the gas-phase reaction Si(NMe2)(OH)3 → Si(NMe2)(OH)2 + OH by ωB97M-V//PBE0-D3(BJ) (remark: not checked against measurements) => bond dissociation enthalpy (BDE) at 298 K 567.8 kJ/mol, ΔG (298 K, 1 bar) 521 kJ/mol, ΔG (500 K, 1 bar) 489 kJ/mol, ΔG (700 K, 1 bar) 457 kJ/mol
reaction H2O* + O* → 2 OH* on Si-terminated tetragonal MoSi2(112) precovered with 14.5 O per nm², 1.24 nm² cell by r²SCAN+rVV10//rev-vdW-DF2 (remark: the same calculation in rev-vdW-DF2 missed its lab check on clean surfaces' barriers; the layer has a lower arrangement that the search missed; the surface itself rearranges; the layer rearranges into a lower form than its reference; may include a further rebuilding of the surface) => TS energy shift, covered minus clean surface, gas-referenced -0.42 eV
transition state of the gas-phase ligand exchange Pt(MeCp)(CH3)3 + SiH2Cl2 → PtH(MeCp)(CH3)2 + SiHCl2CH3, singlet path by ωB97X-D3(BJ) => Pt···C separation in the bond undergoing cleavage 2.12 Å, Pt-C Mayer bond order (breaking bond) 0.81, Si···H separation in the bond undergoing cleavage 1.65 Å, Si-H Mayer bond order (breaking bond) 0.52, Pt···H separation in the nascent bond 1.68 Å, Mayer's bond order for the nascent platinum-hydrogen bond 0.39
the gas-phase dissociation ReOF4 → ReOF3 + F by ωB97M-V//ωB97X-D3(BJ) (remark: not checked against measurements) => D_0 4.63 eV
Ge(100)-(2×1), with one OH and one H on each dimer, and every OH on the same side of the row, band of the rock of CH3 bonded to C (mixed with the rock of CH3 bonded to N; the highest in wavenumber of 3 such; 4 modes per cell) at the reacting site after the step O-H* + Hf(NEtMe)4 → O-Hf(NEtMe)3* + HNEtMe, 1.3 nm² cell by DFT-PBEsol (remark: the product may have lower forms) => intensity-weighted band centre (harmonic) 1048 cm⁻¹
cleavage of the Al(SH)–Cl bond in gas-phase AlCl(SH) by ωB97M-V//ωB97X-D3(BJ) (remark: not checked against measurements) => D_0 3.17 eV
GeS₂ with an amorphous structure, reaction Ge-S + H2O → Ge-OH + H-S of one molecule with one Ge-S bond, at one 2.15 Å bond picked for a low transition state, with the attacked Ge bonded to 3 S, and the leaving S to 2 Ge at an angle of 105° to the bond by transition-state theory on r²SCAN+rVV10 (remark: not checked against measurements; a learned potential made the glass; the attacked bond doesn't fully break; no tunnelling or back reaction) => log10 of the frequency factor in s⁻¹ at 25 °C, zero-point term included 14.6, log10 of the reaction rate constant k in s⁻¹ at 400 °C, starting from the molecular precursor state beside the bond 5.1, log₁₀ k_eff (effective rate per bond in s⁻¹, equilibrium with 1 bar gas, 400 °C) 5.1, log10 of the frequency factor in s⁻¹ at 400 °C, zero-point term included 13.7, log10 of the reaction rate constant k in s⁻¹ at 900 °C, starting from the molecular precursor state beside the bond 8.5, log₁₀ k_eff (effective rate per bond in s⁻¹, equilibrium with 1 bar gas, 900 °C) 6.5
the reaction Ni(CH3C(O)CHC(CH2)O)(acac)* → Ni(acac)* + CH3C(O)CHC(CH2)O* on Ni(111), acac: acetylacetonate by r²SCAN+rVV10//rev-vdW-DF2 (remark: the same calculation in rev-vdW-DF2 missed its lab check; its magnetic state may differ from rev-vdW-DF2's) => E_TS − E_IS, with the adsorbed reactant as initial state 1.06 eV
InP (F-43m) with C on 3.12% of the In sites (6.1×10²⁰ cm⁻³), periodic array of neutral dopants, at the undoped r2SCAN+rVV10 lattice, site symmetry 3m by DFT-r2SCAN (remark: not checked against measurements; another form is close in energy, and other methods may prefer it) => average relative lattice constant change expected on relaxing the supercell -0.569 %, lattice strain Δa/a_0 normalised by the number of dopant atoms per unit volume -9.28 Å³, computed ΔE_g from dopant-induced strain only 0.100 eV
one Rh atom on free-standing graphene with a six-atom hole (one ring), where it lands by r²SCAN+rVV10 => QTAIM charge of Rh 0.60 e, shortest rhodium–carbon distance 1.90 Å
wurtzite AlN co-doped with Mg (25% of cation sites) and V (12.5% of cation sites), stress-free, one quasi-random Al30Mg12V6N48 cell, single domain by DFT-PBEsol (remark: not checked against measurements; the gap is narrow, which makes responses unsure) => piezoelectric modulus e33 1.84 C/m², piezoelectric modulus e31 -0.58 C/m², piezoelectric modulus e15 -0.23 C/m², substrate-clamped piezoelectric coefficient (e31,f) -1.49 C/m²
the reaction OH* → H* + O* on Si-terminated MnP-type RhSi(011) (axes b < a < c) by harmonic transition-state theory on optB88-vdW//rev-vdW-DF2 (remark: the same calculation in rev-vdW-DF2 missed its lab check on barriers) => log10 of the rate constant of the forward reaction in s⁻¹ at 200 °C -2.2, log10 of the rate constant of the forward reaction in s⁻¹ at 300 °C 0.4, log10 of the rate constant of the forward reaction in s⁻¹ at 400 °C 2.2, log10 of the reverse rate constant in s⁻¹ at 300 °C, per site at unit coverages 8.8
H at the coincidence interface of Ir(111) with N-terminated WC-type TaN(0001), one solute atom per 1.02 nm², matched at 16:13 surface cells, rotated by 13.9°, TaN strained by 2.7% and 2.7% by DFT-r2SCAN (remark: not checked against measurements; an idealized interface, with no sites tried inside the TaN) => minimum segregation energy over all sites, relative to an interstitial site in bulk Ir (negative if bound) -1.24 eV
I loss from adsorbed SiI₂N(C(CH₃)(NCH(CH₃)₂))(CH(CH₃)₂) to give SiIN(C(CH₃)(NCH(CH₃)₂))(CH(CH₃)₂)* and I* on the Si termination of NiSi₂(111) by rev-vdW-DF2 (remark: this method missed its lab check) => E_TS − E_IS, with the adsorbed reactant as initial state 0.31 eV
reaction Ru(dmbd)(CO)2* → Ru(dmbd)(CO)* + CO* on Ru(10-11), dmbd: 2,3-dimethylbutadiene by RPBE//rev-vdW-DF2 (remark: this method puts whole depositions too far uphill) => ΔE_rxn (species adsorbed separately) -0.24 eV
ferroelectric orthorhombic ZrO₂, zirconium-site hafnium, with the pure elements as reservoirs by DFT-HSE06 (remark: a hybrid suits this metal reservoir poorly; not checked against measurements) => midgap formation energy -0.10 eV, stable charge state q at midgap E_F 0.00 e, formation energy at the VBM for charge state +2 -1.57 eV, formation energy at the VBM for charge state 0 -0.10 eV